LiVF4 in Cmmm, (100) surface, 9.6 Å film | WC | average DOS within approximately ±0.2 eV of the Fermi level: 0.678 states/eV per atom | spin polarization around the Fermi energy: 100 % | largest on-site spin moment: 2.089 Bohr magnetons
ZrIr2Zn(110) surface in Fm-3m, d_slab = 8.9 Å | r2SCAN+SOC | average DOS within approximately ±0.2 eV of the Fermi level: 0.464 states/eV per atom
CrRh5 in Cmmm, (010) surface, 11.2 Å film | r2SCAN meta-GGA | average DOS within approximately ±0.2 eV of the Fermi level: 1.115 states/eV per atom | spin polarization around the Fermi energy: 27.48 % | largest on-site spin moment: 2.624 Bohr magnetons
W4Mo(100) surface in I4/m, d_slab = 7.0 Å | HSE06 hybrid DFT | average DOS within approximately ±0.2 eV of the Fermi level: 0.705 states/eV per atom
Nb2V3Mo2(10-11) surface in R-3m, d_slab = 7.5 Å | r2SCAN meta-GGA | average DOS within approximately ±0.2 eV of the Fermi level: 1.002 states/eV per atom
BaRhGe3 in I4mm, (100) surface, 4.5 Å film | r2SCAN+D3(BJ)-ATM | average DOS within approximately ±0.2 eV of the Fermi level: 0.650 states/eV per atom
PdZnIn4(101) surface in P4/mmm, d_slab = 14.8 Å | EV93 | average DOS within approximately ±0.2 eV of the Fermi level: 0.422 states/eV per atom
Zr4N, (110)-oriented film, ≈11-Å-thick layer | HSE06 hybrid DFT | average DOS within approximately ±0.2 eV of the Fermi level: 0.642 states/eV per atom
Pd3Ni, (0001)-oriented film, around 9 angstroms thick, outermost palladium swapped out for platinum | DFT (PBEsol) (remark: doubtful) | average DOS within approximately ±0.2 eV of the Fermi level: 1.948 states/eV per atom
Pd4AuSn in C2/m, (100) surface, 4.2 Å film | DFT (PBEsol) | average DOS within approximately ±0.2 eV of the Fermi level: 0.776 states/eV per atom
Ti2Ga5(100) surface in P4/mbm, d_slab = 18.1 Å | r2SCAN+SOC | average DOS within approximately ±0.2 eV of the Fermi level: 0.676 states/eV per atom
Co3Ni(100) surface in I4/mmm, d_slab = 3.5 Å | HSE06 hybrid DFT | average DOS within approximately ±0.2 eV of the Fermi level: 0.204 states/eV per atom | largest on-site spin moment: 2.131 Bohr magnetons
Hf5MoRu4(101) surface in P4/mmm, d_slab = 12.6 Å | BEEF-vdW | average DOS within approximately ±0.2 eV of the Fermi level: 0.599 states/eV per atom
FeIrB(010) surface in Fdd2, d_slab = 9.7 Å | r2SCAN+rVV10 | average DOS within approximately ±0.2 eV of the Fermi level: 0.478 states/eV per atom | spin polarization around the Fermi energy: -40.87 % | largest on-site spin moment: 3.079 Bohr magnetons
TiCo5(100) surface in Cmmm, d_slab = 3.5 Å | r2SCAN+SOC (remark: doubtful) | average DOS within approximately ±0.2 eV of the Fermi level: 0.836 states/eV per atom | largest on-site spin moment: 1.849 Bohr magnetons | largest magnitude of the atomic orbital moment μL: 0.078 Bohr magnetons
PtNi5(10-10) surface in P-3m1, d_slab = 6.6 Å | HSE06 hybrid DFT | average DOS within approximately ±0.2 eV of the Fermi level: 0.338 states/eV per atom | spin polarization around the Fermi energy: -24.66 % | largest on-site spin moment: 1.243 Bohr magnetons